First-principles data

1. monoclinic SrBeGe2O6 [C2/c, #15]: r²SCAN+SOC valence-band spin splitting 0.00 meV, α (VB spin splitting) 0.00 eV Å, conduction-band spin splitting 0.00 meV, conduction-band spin-splitting coefficient α 0.00 eV Å
2. C11H11Cl2N3O3 [P-1]: r²SCAN+SOC valence-band spin splitting 0.00 meV, α (VB spin splitting) 0.00 eV Å, conduction-band spin splitting 0.00 meV, conduction-band spin-splitting coefficient α 0.00 eV Å
3. monoclinic La2B8O15 [P2/c, #13]: r²SCAN+SOC valence-band spin splitting 0.00 meV, α (VB spin splitting) 0.00 eV Å, conduction-band spin splitting 0.00 meV, conduction-band spin-splitting coefficient α 0.00 eV Å
4. trigonal Ba3CaBi2O9 [P-3m1, #164]: r²SCAN+SOC valence-band spin splitting 0.00 meV, α (VB spin splitting) 0.00 eV Å, conduction-band spin splitting 0.00 meV, conduction-band spin-splitting coefficient α 0.00 eV Å
5. orthorhombic Cs2PdI2Br2 [Pmm2, #25]: r²SCAN+SOC valence-band spin splitting 0.00 meV, conduction-band spin splitting 0.00 meV
6. trigonal Fr2PoO3 [P-3, #147]: r²SCAN+SOC valence-band spin splitting 0.00 meV, α (VB spin splitting) 0.00 eV Å, conduction-band spin splitting 0.00 meV, conduction-band spin-splitting coefficient α 0.00 eV Å
7. CaYCuSeS2 [Cmcm]: r²SCAN+SOC valence-band spin splitting 0.00 meV, α (VB spin splitting) 0.00 eV Å, conduction-band spin splitting 0.00 meV, conduction-band spin-splitting coefficient α 0.00 eV Å
8. monoclinic YAsP4 [P2_1/m, #11]: r²SCAN+SOC valence-band spin splitting 0.00 meV, α (VB spin splitting) 0.00 eV Å, conduction-band spin splitting 0.00 meV, conduction-band spin-splitting coefficient α 0.00 eV Å
9. monoclinic Cs2BaSrBr6 [P2_1/c, #14]: r²SCAN+SOC valence-band spin splitting 0.00 meV, α (VB spin splitting) 0.00 eV Å, conduction-band spin splitting 0.00 meV, conduction-band spin-splitting coefficient α 0.00 eV Å
10. monoclinic Cu3AsS3 [C2/c, #15]: r²SCAN+SOC valence-band spin splitting 0.00 meV, α (VB spin splitting) 0.00 eV Å, conduction-band spin splitting 0.00 meV, conduction-band spin-splitting coefficient α 0.00 eV Å
11. hexagonal W3Se2S4 [P-6m2, #187]: r²SCAN+SOC valence-band spin splitting 420 meV, conduction-band spin splitting 26 meV
12. BaSn(AsO4)2 [C2/m]: r²SCAN+SOC valence-band spin splitting 0.00 meV, α (VB spin splitting) 0.00 eV Å, conduction-band spin splitting 0.00 meV, conduction-band spin-splitting coefficient α 0.00 eV Å
13. rhombohedral Rb2TlScBr6 [R-3, #148]: r²SCAN+SOC valence-band spin splitting 0.00 meV, α (VB spin splitting) 0.00 eV Å, conduction-band split-off energy 0.14 eV, conduction-band spin splitting 0.00 meV, conduction-band spin-splitting coefficient α 0.00 eV Å
14. monoclinic AgAlSeS [Cc, #9]: r²SCAN+SOC valence-band spin splitting 11 meV, α (VB spin splitting) 0.19 eV Å, conduction-band spin splitting 0.00 meV
15. TlH2PO4 [P21/c]: r²SCAN+SOC valence-band spin splitting 0.00 meV, α (VB spin splitting) 0.00 eV Å, conduction-band spin splitting 0.00 meV, conduction-band spin-splitting coefficient α 0.00 eV Å
16. monoclinic YAlSe3 [Cm, #8]: r²SCAN+SOC valence-band spin splitting 0.00 meV, α (VB spin splitting) 0.09 eV Å, conduction-band spin splitting 0.00 meV